Calculated properties

KWN2 (101) (I-42d); r²SCAN+rVV10; electron work function: 2.11 eV
B2 YRh (221) (Pm-3m); DFT (r2SCAN); electron work function: 3.11 eV
La5CuBi3 (11-20) (P63/mcm); DFT (PBEsol); electron work function: 3.43 eV
Zr4ZnSi (001) (P4/mcc); DFT (r2SCAN); electron work function: 4.20 eV
LuRh (211) (Pm-3m); DFT (r2SCAN); electron work function: 3.27 eV
Hf3IrCu2 (10-12) (P-3m1); DFT (r2SCAN); electron work function: 4.08 eV
Zr5Sn3N (10-12) (P63/mcm); DFT (r2SCAN); electron work function: 3.98 eV
Sc2BiSe (10-10) (P63/mmc); r²SCAN+rVV10; electron work function: 3.99 eV
SrTh2As3 (105) (Immm); r²SCAN+rVV10; electron work function: 2.94 eV
ZrTiMo (Imma), (110) surface; DFT (r2SCAN); electron work function: 3.64 eV
Fe6Co (11-20) (R-3m); DFT (r2SCAN); electron work function: 4.92 eV
LiMgPt2Al2 (P-3m1), (10-10) surface; DFT (r2SCAN); electron work function: 3.04 eV
TiVB4 (P6/mmm), (11-24) surface; DFT (r2SCAN); electron work function: 4.52 eV
Y2GaSn (10-1) (P21/m); DFT (PBEsol); electron work function: 2.84 eV
Zr2NbSi2 (221) (P4/mbm); DFT (r2SCAN); electron work function: 3.97 eV
Sc5Ge4 (100) (Pnma); DFT (r2SCAN); electron work function: 3.70 eV